Computed values

When the (0001) surface of InSiS3 (space group P-31m) is calculated with DFT (r2SCAN), the ionization potential is 6.56 eV.
We ran DFT (r2SCAN) on a (21-30) slab of kappa-phase Zr9Mo4B and found that its surface energy is 2.12 J/m².
When MgSn(BO3)2 (space group R-3) is calculated with DFT (r2SCAN), the lattice thermal conductivity along a at 300 K by the Boltzmann equation in r2SCAN is 17.71 W/(m K), the lattice thermal conductivity along b at 300 K by the Boltzmann equation in r2SCAN is 17.71 W/(m K), the lattice thermal conductivity along c at 300 K by the Boltzmann equation in r2SCAN is 12.19 W/(m K), the free path beyond which half of the heat is carried at 300 K by the Boltzmann equation in r2SCAN is 58.9 nm, the mean lattice thermal conductivity with one isotope of each element at 300 K by the Boltzmann equation in r2SCAN is 16.62 W/(m K) and the share of the heat-carrying phonons' scattering that is by four-phonon collisions at 300 K by the Boltzmann equation in r2SCAN is 3.1 %.
We ran Boltzmann equation in r²SCAN on CdGaAsS (space group R3m) and found that its share of the lattice thermal conductivity that is tunnelling between modes at 300 K by the Boltzmann equation in r2SCAN is 0.44 %, its ratio of the best direction's lattice thermal conductivity to the worst's at 300 K by the Boltzmann equation in r2SCAN is 1.21, its lattice thermal conductivity in its worst direction at 300 K by the Boltzmann equation in r2SCAN is 12.09 W/(m K), its mean width of the phonons, as a share of their frequency, at 300 K by the Boltzmann equation in r2SCAN is 0.93 % and its mean lattice thermal conductivity in r2SCAN at 300 K is 13.77 W/(m K).
When CaZn2Sb2 (space group P-3m1) is calculated with DFT (r2SCAN), the density is 5.40 g/cm³, the energy above competing phases is -43 meV/atom and the cohesive energy is 2.59 eV/atom.
When ScZr3N4 (space group R-3m) (spin-orbit: if heavy) is calculated with anisotropic Eliashberg theory in r²SCAN, the superconducting temperature by anisotropic Eliashberg theory in r2SCAN, with any correction for spin-orbit coupling is 10.0 K.
We ran DFT (PBEsol) on La4Al3O10 (space group I4/mmm) (wavelength: 555, thickness: 200) and found that its yellowness b* is -3, its chroma C* is 4, its share of sunlight that a flat surface absorbs is 83 %, its transmittance of daylight through a film 200 nm thick is 23 %, its width of the hyperbolic range of photon energy is 0.29 eV and its contrast of the reflectance between polarisations at 555 nm is 2 points.
When ZnAlON (space group Pmc21) is calculated with hybrid DFT (HSE06), the calculated least direct gap is 3.87 eV.